We ran HSE06-D3(BJ)//r²SCAN+rVV10 with a ωB97M-V cluster correction on the etch step (*Si)GeH2(OH) + HCl(g) → *SiH + GeH2Cl(OH)(g) (HCl breaking the last Ge-Si back bond) on slab of Si(111) whose top-layer atoms are each capped with one H (computational cell spanning 1.15 nm² in the surface plane) (remark: not checked against measurements) and found that its adsorption energy before reaction (negative if bound) is -0.38 eV, its reaction energy (from the separated reactants to the separated products) is -0.31 eV, its reaction energy (from the separated reactants to the adsorbed products, before desorption) is -0.59 eV and its desorption energy of the gaseous product is 0.28 eV.

When the reaction O-HfCl3* + glycol → O-HfCl2(OCH2CH2OH)* + HCl (co-reactant's ligand exchange; following O-H* + HfCl4 → O-HfCl3* + HCl; the grafted Hf is bonded to one O and one OH of the surface) on α-cristobalite SiO2(101) with 4.9 single silanols per nm² (1.63 nm² cell) is calculated with HSE06-D3(BJ)//r²SCAN+rVV10 (remark: not checked against measurements), the adsorption energy before reaction (negative if bound) is -1.49 eV, the reaction energy (from the separated reactants to the separated products) is -0.32 eV, the reaction energy (from the separated reactants to the separated products, at the best site found) is -0.56 eV, the reaction energy (from the separated reactants to the adsorbed products, before desorption) is -0.78 eV and the desorption energy of the gaseous product is 0.46 eV.